Calculated properties

Calculations on a C atom (bonded to 3 C and Y; one of 3 alike) of intact adsorbed Y(EtCp)3 on low-cristobalite SiO2 (101) facet terminated by single silanols at 4.9/nm² (adsorbate coverage of 0.61 per nm²) with PBEsol ΔSCF on r2SCAN+rVV10 geometries (remark: its lab check passed, but had no case like this) yield a C 1s BE (vs. E_vac of the adsorbate-free surface, one-point calibration to experiment) of 289.15 eV.

Calculations on the band of the umbrella of CH3 bonded to C (one mode per cell) at the reacting site after the step O-H* + ZnEt2 → O-ZnEt* + C2H6 on amorphous InGaZnO4 surface with 6.9 OH groups per nm² (1.2 nm² supercell) with r2SCAN+rVV10 (remark: not checked against measurements; one small patch, and a learned potential made the glass; noisy force constants; the product may have lower forms) yield an integrated IR absorption intensity per cell, polarised along the surface normal of 2.3 km/mol.

Calculations on the band of the Hf-O stretch of OH bonded to two Hf (mixed with the antisymmetric Hf-O stretch of O bonded to three Hf; bend of OH bonded to two Hf; one mode per cell) at the reacting site before the step O-H* + (O)2HfCl2* → (O)3HfCl* + HCl (earlier: HfCl4 binds at O-H and loses Cl as HCl, then the grafted group loses Cl as HCl to another O-H; one surface proton had also moved) on hydroxylated monoclinic HfO2(001) (bridging OH density 7.6 nm⁻²) (1.1 nm² supercell) with rev-vdW-DF2 (remark: not checked against measurements; less sure, as it couples to atoms that were held) yield an integrated IR absorption intensity per cell, polarised along the surface normal of 15 km/mol.

With rev-vdW-DF2, we obtain for CHOH on Ir(211) precovered with C5HF6O2 (hfac) at 1.6 per nm² (1.82 nm² cell, hfac: hexafluoroacetylacetonate) (remark: this method missed its lab check on clean surfaces) a ΔEf (vs. CH4(g), H2O(g), H2(g)) of 0.39 eV.

With HISS, we obtain for a vacant Ge site near the boundary between Al2O3 and a Ge(001) substrate (0.6 Å into the Ge from interface 1, the upper (001) face of Ge against Al2O3, at a site bonded to 2 Ge + 2 O) (remark: one site in one model; one charge is only metastable; the defect moves or rebonds away from this site; includes a wider rearrangement of the stack; its rebonding leaves an atom further out short of a bond; not converged with the cell's size; the same calculation in HSE06 missed its lab check) a -2/-3 trap level above the germanium valence band edge of 1.04 eV.

Calculations on an O atom (bonded to 1 In, 1 Ga and 1 Zn; to 2 In, 1 Ga and 1 Zn without the defect; 3.71 Å from the defect) at interstitial H (charge -1; as a hydroxyl; nearest metals Ga at 2.4 Å, In at 2.7 Å, Ga at 2.8 Å, Ga at 3.0 Å and Ga at 3.0 Å) in a-In–Ga–Zn–O with cation ratio In:Ga:Zn = 3:2:1 with HSE06 on r2SCAN geometries (remark: such values missed their lab check; a learned potential made the glass; metals trap two of the electrons, and in HSE06 such forms are almost never as stable as charge +1) yield a nuclear quadrupole coupling constant C_Q of ¹⁷O of 3.63 MHz.

With r2SCAN+rVV10//rev-vdW-DF2, we obtain for BH3 adsorbed on Mo(321) precovered with 6.3 Br per nm² (1.11 nm² cell) (remark: the same calculation in rev-vdW-DF2 missed its lab check on clean surfaces) an Ead (negative = bound) of -2.54 eV and a change in adsorption energy relative to the clean surface (positive = weaker binding) of 0.58 eV.

Calculations on Co incorporated on the Ga sublattice (Co(Ga)) in GaN (charge +1, spin 5/2, about C3v symmetry, nucleus: Ga with 4 N at 1.94 to 1.99 Å, 3.2 Å from the atom with the most spin, mean of 3 alike) with HSE (remark: the isotropic part lacks core polarization) yield an A_iso(⁶⁹Ga) of -2.12 MHz and an axial hyperfine coupling constant b of ⁶⁹Ga (with A∥ = a + 2b) of 1.48 MHz.